G₀W₀@r2SCAN run on gahnite (zinc aluminate) finished: calculated excess of the least direct gap over the band gap by G0W0, before the exciton = 0.02 eV
G₀W₀@r2SCAN run on BeTe (space group P63mc) finished: calculated excess of the least direct gap over the band gap by G0W0, before the exciton = 0.82 eV